InSc2Se4 (Cmcm, #63) / r²SCAN / λ⟨ω²⟩ (r2SCAN, with any SOC correction): 63 meV² / logarithmic average phonon frequency ω_log in r2SCAN, including any spin-orbit correction: 8.6 meV / Bc(0 K): 0 mT
Pt3Ba2O8 (R-3m, #166) / HSE06 / net magnetization: 0.0 μ_B/atom
ThLi2As2 (P-3m1, #164) / r²SCAN / modulus of rigidity: 38 GPa / elastic modulus (E): 93 GPa
Nb2AlGdO6 (Ima2, #46), (141) face / r²SCAN / surface energy γ: 1.5 J/m2